Simulation summary

With MACE-MPA-0 (machine-learned potential), we obtain for tetragonal Pt5Ag4 intermetallic (#139) a ΔEf of 0.04 eV atom⁻¹. With r2SCAN+D4, we obtain for V_Te^0 (site 1 of 2) in trigonal Sb3Te2S (#164) (supercell size: 48 atoms, reference: pure elements) (remark: doubtful) a defect formation energy of 1.49 eV. Calculations on a hexagonal yttrium niobium boride YNb2B6(10-10) slab (#191) (18.8 Å thick) with r2SCAN+SOC yield a mean density of states in a window of roughly ±0.2 eV centred on EF of 0.234 states/eV per atom. With LDA, we obtain for triclinic ordered PbS0.25Te0.75 (#2) (remark: doubtful) a me* of 0.11 m₀. With GFN1-xTB (tight binding), we obtain for a neutral Se vacancy (site 3 of 7) in TaW3SSe7 (Cm) (24-atom cell) a mean density of states in a window of roughly ±0.4 eV centred on EF of 0.103 states/eV per atom. With HSE06, we obtain for Ba3Ca (P-6m2) a calculated VBM–CBM gap of 0.00 eV. With HSE06, we obtain for Pd_Rh^0 (site 2 of 3) in tetragonal Y4Rh3Pd intermetallic (#123) (supercell size: 32 atoms, reference: pure elements) (remark: doubtful: it includes the strain energy of another functional's geometry) a defect formation energy of 0.05 eV. Calculations on the (110) face of tetragonal Hf5In intermetallic (#123) (4.4 Å thick) with r²SCAN yield a mean density of states in a window of roughly ±0.2 eV centred on EF of 0.977 states/eV per atom.